Computed values

Task: estimate the HSE06 ΔSCF on r2SCAN geometries result for a Ge_Al-O_N pair in AlN (charge -2, atom: Al with 1 O at 1.78 Å and 3 N at 1.88 Å, 1.8 Å from the defect) (remark: such values missed their lab check, which had only other elements).
Answer: binding-energy shift of the Al 2p photoemission peak from its position in the defect-free material -0.40 eV

Task: estimate the PBEsol ΔSCF on HSE06 geometries result for an Al atom (bonded to 3 O at 1.78 to 1.79 Å and 2 F at 1.88 to 1.92 Å; bonded to the added F; 3.6 Å into the amorphous Al2O3 from the interface) at an O vacancy with added 2 F (charge 0; 2.3 Å into the amorphous Al2O3 from the interface) in a stack of a-Al2O3 on a-InGaZnO4 (remark: atoms' shifts narrowly missed their lab check; one small model of the interface; the frozen core made Al's shifts 12% off in test molecules).
Answer: XPS binding-energy shift of Al 2p from the same atom's defect-free value 0.94 eV, initial-state part of the defect-induced Al 2p BE shift (same atom, with vs. without the defect) 0.82 eV and final-state relaxation contribution to the Al 2p BE shift vs. the same atom with no defect 0.12 eV

Q: What does r2SCAN ΔSCF give for an Al atom (bonded to 1 Cl at 2.24 Å and 8 Ti at 2.66 to 3.20 Å; bonded to the added Cl; 0.3 Å into the electrode from the electrode's outer plane) at Cl on O's site (1.9 Å into the amorphous HfO2 from the electrode's outer plane) in a stack of non-crystalline HfO2 confined between the (001) faces of two Ti3AlC electrodes (remark: atoms' shifts narrowly missed their lab check; one small model of the interface; the stack's own moments are left out; the frozen core made Al's shifts 12% off in test molecules)?
A: The Al 2p XPS chemical shift from the mean line of the electrode interior in the defect-free stack is 0.43 eV.

Task: estimate the HSE06 ΔSCF result for an Al atom (bonded to 4 O at 1.75 to 1.84 Å; 3.0 Å from the defect's centre; 5.4 Å into the amorphous Al2O3 from the interface) at an O vacancy (charge +2; 5.2 Å into the amorphous Al2O3 from the interface) in a stack of a-Al2O3 on a-SiO2 (remark: atoms' shifts narrowly missed their lab check; one small model of the interface; includes a wider rearrangement of the stack; the frozen core made Al's shifts 12% off in test molecules).
Answer: XPS binding-energy shift of Al 2p from the same atom's defect-free value 0.35 eV